DFT results

Calculations on WMo2 (Fmmm) (+1.5% (001) biaxial strain) with DFT (PBE) yield a lowest zone-centre optic mode frequency (negative when imaginary) of 128.8 cm⁻¹.

With PET-OMat-S+D3(BJ) (machine-learned potential), we obtain for wurtzite ZnSe (P6_3mc) a lowest zone-centre optic mode frequency (negative when imaginary) of 50.49 cm⁻¹.

Calculations on tetragonal SrTiO3 (I4/mcm) (-1% uniaxial strain along [001]) with DFT (PBEsol) yield a lowest zone-centre optic mode frequency (negative when imaginary) of -90.18 cm⁻¹.

Calculations on Rh3Si2 (P-3m1) with r2SCAN meta-GGA yield a lowest zone-centre optic mode frequency (negative when imaginary) of 176.4 cm⁻¹.

Calculations on Cd2SeTe (P-4m2) (-0.8% biaxial strain in the (001) plane) with PET-OMAD-S+D3(BJ) (machine-learned potential) yield a lowest zone-centre optic mode frequency (negative when imaginary) of 28.06 cm⁻¹.

Calculations on gamma-MoC (at 3 GPa) with DFT (PBE) yield a lowest zone-centre optic mode frequency (negative when imaginary) of 527.6 cm⁻¹.

Calculations on Cr3WMo2N6 (Cm) with SevenNet-l3i5 (machine-learned potential) yield a lowest zone-centre optic mode frequency (negative when imaginary) of 65.69 cm⁻¹.

Calculations on Cu3PBi (P-6m2) with PET-MAD-S 1.6 (machine-learned potential) yield a lowest zone-centre optic mode frequency (negative when imaginary) of -48.53 cm⁻¹.